GGA-PBE predicts that rhombohedral Sb (R-3m) (-1% biaxial strain in the (10-10) plane) has a strain energy per atom of 1.125 meV atom⁻¹ and a half-trace of the in-plane stress tensor (compression negative) of -0.567 GPa.
bond-order (force field) predicts that trigonal CdZnTe2 (P3m1, No. 156) (+0.8% [1-100] uniaxial strain) has a strain energy per atom of 0.365 meV atom⁻¹ and a uniaxial stress σ (positive in tension) of 0.445 GPa.